At the HSE06 ΔSCF on r2SCAN geometries level, an O atom (neighbours Ga at 1.82 Å (which has 3 O), Ga at 1.82 Å (5 O), In at 2.54 Å (6 O); 2.67 Å from the defect) at an O vacancy holding one H (charge -1; as H on metal; the missing O was bonded to 1 In and 2 Ga; nearest metals Ga at 1.7 Å, Ga at 1.8 Å, In at 2.5 Å, Ga at 3.4 Å and Zn at 3.4 Å) in a-InGaZnO4 (cooling rate 270 K/ps) (remark: not checked against measurements; a learned potential made the glass; metals trap two of the electrons, and in HSE06 such forms are almost never as stable as charge +1; includes a lasting rearrangement of the glass; without the cell's charged background, about 0.2 eV higher per unit of positive charge) shows a core-level O 1s binding-energy shift (relative to its element's mean in the defect-free film) of -0.23 eV. According to HSE06 ΔSCF on r2SCAN geometries, an interstitial hydrogen atom (H_i) in Cu2O (space group Pn-3m) (charge +1, atom: O with 1 H at 0.99 Å and 3 Cu at 1.89 to 1.90 Å, 1.0 Å from the defect) (remark: such values missed their lab check; r2SCAN's shift here is over 100% off that measured for like bonds) has a core-level O 1s binding-energy shift (relative to the perfect crystal) of 2.08 eV. At the r2SCAN ΔSCF on HSE06 geometries level, an O atom (bonded to 1 H at 0.99 Å and 2 In at 2.03 to 2.08 Å; bonded to the added H; 1.2 Å into the amorphous InGaZnO4 from the interface) at an O vacancy with added H (charge +3; 1.8 Å into the amorphous InGaZnO4 from the interface) in a stack of a-SiO2/a-InGaZnO4 stack (remark: atoms' shifts narrowly missed their lab check; one small model of the interface; includes a wider rearrangement of the stack; atoms move off their sites; the passivant doesn't stay bonded at the defect) shows a core-level O 1s binding-energy shift (relative to the mean line inside the amorphous InGaZnO4 without the defect) of 2.76 eV. According to RPBE ΔSCF on r2SCAN+rVV10 geometries, an O atom (bonded to 2 H, and to Rh of the surface) of intact adsorbed H2O on clean Rh(111) (at a coverage of 1.01/nm²) (remark: not checked against measurements) has a core-level O 1s binding-energy shift (relative to O bonded to 2 H in gaseous H2O, after adding the adsorbate-free surface's work function) of -1.86 eV. At the HSE06 ΔSCF on r2SCAN geometries level, a substitutional phosphorus impurity at the aluminum site (P_Al) in α-Al2O3 (charge 0, atom: O with 3 Al at 1.78 to 1.92 Å, 2.4 Å from the defect) (remark: such values missed their lab check) shows a core-level O 1s binding-energy shift (relative to the perfect crystal) of -1.09 eV. According to LAK ΔSCF on r2SCAN geometries, an O atom (neighbours Zn at 1.89 Å (which has 3 O), Zn at 1.99 Å (4 O), In at 2.16 Å (4 O), In at 2.28 Å (6 O); 2.69 Å from the defect) at an O vacancy (charge 0; the missing O was bonded to 2 In and 2 Zn; nearest metals Zn at 1.6 Å, In at 1.9 Å, In at 2.2 Å, Zn at 2.4 Å and In at 3.5 Å) in amorphous 2:1:1 indium-gallium-zinc oxide (remark: not checked against measurements; a learned potential made the glass) has a core-level O 1s binding-energy shift (relative to its element's mean in the defect-free film) of 0.46 eV. According to HSE06 ΔSCF, an O atom (bonded to 1 Si at 1.56 Å and 1 Ga at 1.78 Å with an angle of 143°; 5.1 Å from the defect's centre; 1.7 Å into the amorphous SiO2 from the interface at the N face (000-1) of GaN) at interstitial H (charge -1; 3.7 Å into the amorphous SiO2 from the interface at the N face (000-1) of GaN) in a stack of SiO2/GaN system (polar GaN orientations) (remark: atoms' shifts narrowly missed their lab check; one small model of the interface) has a core-level O 1s binding-energy shift (relative to the same atom without the defect) of -0.36 eV. According to HSE06 ΔSCF on r2SCAN geometries, an O atom (neighbours Ga at 1.90 Å (which has 4 O), Ga at 1.93 Å (4 O), Ga at 1.99 Å (4 O); 2.31 Å from the defect) at an O vacancy holding one H (charge +1; as H on metal; the missing O was bonded to 3 Ga; nearest metals Ga at 1.7 Å, Ga at 2.0 Å, Ga at 2.0 Å, Ga at 2.9 Å and Ga at 3.1 Å) in amorphous-phase Ga2O3 (remark: not checked against measurements; a learned potential made the glass; without the cell's charged background, about 0.2 eV higher per unit of positive charge) has a core-level O 1s binding-energy shift (relative to its element's mean in the defect-free film) of 1.24 eV. At the PBEsol ΔSCF on r2SCAN+rVV10 geometries level, an O atom (in a molecule with no bond to the surface; bonded to H and C; accepting an H bond from O, donating an H bond to O) of intact adsorbed EtOH on α-cristobalite SiO2 (101) with a trimethylsiloxy grafting density of 2.4 nm⁻² and a surface OH density of 2.4 nm⁻² (at a coverage of 0.61/nm²) (remark: not checked against measurements; one of several forms of this termination) shows a core-level O 1s binding-energy shift (relative to O bonded to H and C in gaseous EtOH) of -1.26 eV. At the HSE06 ΔSCF on r2SCAN geometries level, an O atom (neighbours In at 2.06 Å (which has 5 O), In at 2.08 Å (6 O), In at 2.12 Å (6 O); 2.97 Å from the defect) at an O vacancy holding one H (charge -1; as H on metal; the missing O was bonded to 3 In and 1 Zn; nearest metals Zn at 1.6 Å, In at 2.1 Å, In at 2.2 Å, In at 3.6 Å and In at 3.7 Å) in amorphous 4:1:1 indium-gallium-zinc oxide (remark: not checked against measurements; a learned potential made the glass; it may ionize in a larger cell; metals trap two of the electrons, and in HSE06 such forms are almost never as stable as charge +1; includes a lasting rearrangement of the glass; without the cell's charged background, about 0.2 eV higher per unit of positive charge) shows a core-level O 1s binding-energy shift (relative to its element's mean in the defect-free film) of -0.50 eV. At the r2SCAN ΔSCF level, an O atom (of a hydroxyl; neighbours Zn at 2.04 Å (which has 4 O), Zn at 2.05 Å (4 O), In at 2.24 Å (6 O); H at 0.970 Å; 0.97 Å from the defect) at interstitial H (charge +1; as a hydroxyl; nearest metals Zn at 2.5 Å, Zn at 2.5 Å, In at 2.8 Å, In at 2.9 Å and In at 3.1 Å) in amorphous indium zinc oxide with an atomic In:Zn ratio of 1:1 (remark: a learned potential made the glass; without the cell's charged background, about 0.2 eV higher per unit of positive charge) shows a core-level O 1s binding-energy shift (relative to its element's mean in the defect-free film) of 2.14 eV. According to r2SCAN ΔSCF, an O atom (of a hydroxyl; neighbours In at 2.13 Å (which has 6 O), In at 2.27 Å (6 O), In at 2.30 Å (6 O); H at 1.003 Å; 1.0 Å from the defect) at interstitial H (charge +1; as a hydroxyl; nearest metals In at 2.5 Å, In at 2.7 Å, In at 2.7 Å, In at 2.9 Å and In at 3.0 Å) in amorphous indium gallium oxide with an atomic In:Ga ratio of 3:1 (remark: a learned potential made the glass; includes a lasting rearrangement of the glass; without the cell's charged background, about 0.2 eV higher per unit of positive charge) has a core-level O 1s binding-energy shift (relative to its element's mean in the defect-free film) of 1.54 eV. According to HSE06 ΔSCF on r2SCAN geometries, an O atom (neighbours In at 2.09 Å (which has 5 O), In at 2.16 Å (6 O), In at 2.19 Å (6 O); 3.59 Å from the defect) at an O vacancy (charge +2; the missing O was bonded to 2 In and 1 Ga; nearest metals Ga at 2.4 Å, In at 2.6 Å, Ga at 3.2 Å, In at 3.3 Å and Zn at 3.4 Å) in amorphous 3:1:2 indium-gallium-zinc oxide (remark: not checked against measurements; a learned potential made the glass; without the cell's charged background, about 0.2 eV higher per unit of positive charge) has a core-level O 1s binding-energy shift (relative to its element's mean in the defect-free film) of -0.12 eV. According to HSE06 ΔSCF, an O atom (bonded to 2 Si at 1.63 to 1.67 Å with an angle of 141°; 3.4 Å from the defect's centre; 1.0 Å into the amorphous SiO2 from the Si0.75Ge0.25/SiO2 interface at the channel's upper face) at a Si dangling bond (backed by two Si and one Ge) (charge 0; spin moment 1 μB; 0.5 Å into the Si0.75Ge0.25 from the Si0.75Ge0.25/SiO2 interface at the channel's upper face) in a stack of HfO2/SiO2 on Si0.75Ge0.25(001) strained to Si (remark: atoms' shifts narrowly missed their lab check; one small model of the interface; the alloy is an ordered stand-in; the mean of any spin-split line) has a core-level O 1s binding-energy shift (relative to the mean line inside the amorphous SiO2 on the channel's upper face without the defect) of -0.70 eV. According to PBEsol ΔSCF on r2SCAN+rVV10 geometries, an O atom (in OH; bonded to H, and to Si of the surface) of reacted SiMe3(OH) (split into C3H9Si (on Si) and OH (on Si)) on clean Si(100)-p(2×2) surface with asymmetric dimers (at a coverage of 0.85/nm²) (remark: not checked against measurements; other products may be lower) has a core-level O 1s binding-energy shift (relative to O bonded to H and Si in gaseous SiMe3(OH)) of -1.15 eV. At the r2SCAN ΔSCF on r2SCAN+rVV10 geometries level, an O atom (in C4H10AlO; bonded to C and Al) of reacted AlMe2(OiPr) (split into C4H10AlFO (with F from the slab, on F) and CH3 (on Si)) on β-Si3N4(0001) with 6.0 F and 6.0 NH per nm² (at a coverage of 0.67/nm²) (remark: not checked against measurements; other products may be lower) shows a core-level O 1s binding-energy shift (relative to O bonded to C and Al in gaseous AlMe2(OiPr)) of -0.75 eV, an initial-state part of the O 1s shift (relative to O bonded to C and Al in gaseous AlMe2(OiPr)) of 0.01 eV and a final-state (screening) part of the O 1s shift (relative to O bonded to C and Al in gaseous AlMe2(OiPr)) of -0.76 eV. At the r2SCAN ΔSCF level, an O atom (bonded to 3 Hf at 2.04 to 2.11 Å; 2.5 Å from the defect's centre; 4.0 Å into the monoclinic HfO2(010) from the electrode's outer plane) at F on O's site (1.6 Å into the monoclinic HfO2(010) from the electrode's outer plane) in a stack of monoclinic HfO2(010) between TiN(001) electrodes with 7.5 more O per nm² (remark: atoms' shifts narrowly missed their lab check; one small model of the interface) shows a core-level O 1s binding-energy shift (relative to the same atom without the defect) of 0.22 eV. At the PBEsol ΔSCF on r2SCAN+rVV10 geometries level, an O atom (in ClMoO; bonded to Mo, and to Ru of the surface) of reacted MoOCl4 (split into ClMoO (on Ru) and 3 × Cl (on Ru)) on clean Ru(0001) (at a coverage of 0.99/nm²) (remark: not checked against measurements; other products may be lower) shows a core-level O 1s binding-energy shift (relative to O bonded to Mo in gaseous MoOCl4, after adding the adsorbate-free surface's work function) of -3.91 eV. At the r2SCAN ΔSCF level, a substitutional carbon impurity at the oxygen site next to an oxygen-site vacancy (C_O–V_O) in bixbyite In2O3 (space group Ia-3) (charge 0, atom: O with 4 In at 2.14 to 2.28 Å, 2.6 Å from the defect) (remark: such values missed their lab check) shows a core-level O 1s binding-energy shift (relative to the perfect crystal) of 0.52 eV, an initial-state part of the O 1s shift (relative to the perfect crystal) of 0.66 eV and a final-state (screening) part of the O 1s shift (relative to the perfect crystal) of -0.14 eV. At the HSE06 ΔSCF on r2SCAN geometries level, an O atom (neighbours Ga at 1.90 Å (which has 5 O), In at 2.10 Å (6 O), Zn at 2.11 Å (4 O), Zn at 2.20 Å (4 O); 2.79 Å from the defect) at an O vacancy (charge 0; the missing O was bonded to 1 Ga and 3 Zn; nearest metals Zn at 1.5 Å, Ga at 1.6 Å, Zn at 2.2 Å, Zn at 2.6 Å and Zn at 2.8 Å) in amorphous 1:1:4 indium-gallium-zinc oxide (remark: not checked against measurements; a learned potential made the glass; includes a lasting rearrangement of the glass) shows a core-level O 1s binding-energy shift (relative to its element's mean in the defect-free film) of -0.14 eV. At the r2SCAN ΔSCF level, an O atom (neighbours Ga at 1.84 Å (which has 3 O), Ga at 2.02 Å (5 O), In at 2.05 Å (5 O); 2.91 Å from the defect) at an O vacancy holding one H (charge -1; as H on metal; the missing O was bonded to 2 In and 1 Ga; nearest metals Ga at 1.9 Å, In at 2.2 Å, In at 2.5 Å, In at 3.5 Å and In at 3.7 Å) in amorphous 3:1:1 indium-gallium-zinc oxide (remark: not checked against measurements; a learned potential made the glass; it may ionize in a larger cell; metals trap two of the electrons, and in HSE06 such forms are almost never as stable as charge +1; without the cell's charged background, about 0.2 eV higher per unit of positive charge) shows a core-level O 1s binding-energy shift (relative to its element's mean in the defect-free film) of -0.25 eV. According to r2SCAN ΔSCF on r2SCAN+rVV10 geometries, an O atom (bonded to C and Hf, and to Hf of the surface) of intact adsorbed Hf(MeCp)2Me(OMe) on hydroxylated m-HfO2(-111) with terminal and bridging OH coverages of 2.3 and 2.3 nm⁻² (at a coverage of 0.76/nm²) (remark: not checked against measurements) has a core-level O 1s binding-energy shift (relative to O bonded to C and Hf in gaseous Hf(MeCp)2Me(OMe)) of 0.14 eV, an initial-state part of the O 1s shift (relative to O bonded to C and Hf in gaseous Hf(MeCp)2Me(OMe)) of 1.20 eV and a final-state (screening) part of the O 1s shift (relative to O bonded to C and Hf in gaseous Hf(MeCp)2Me(OMe)) of -1.06 eV. At the LAK ΔSCF on r2SCAN geometries level, an O atom (bonded to 2 Hf at 1.91 to 1.94 Å with an angle of 134°; 3.2 Å into the monoclinic HfO2(001) from the electrode's outer plane) in a stack of monoclinic HfO2(001) between TaN(001) electrodes (remark: atoms' shifts narrowly missed their lab check; one small model of the interface; the stack has a lower, rebuilt form; the shift's zero is unsure by a few tenths of an eV) shows a core-level O 1s binding-energy shift (relative to the mean line 3 to 5.5 Å from the metal in the monoclinic HfO2(001)) of -0.72 eV. According to HSE06 ΔSCF on r2SCAN+rVV10 geometries, an O atom (bonded to H and C, and to Mg of the surface; donating an H bond to O) of intact adsorbed EtOH on bare MgO(100) (coverage 0.71 per nm²) (remark: not checked against measurements) has a core-level O 1s binding-energy shift (relative to O bonded to H and C in gaseous EtOH) of -1.47 eV.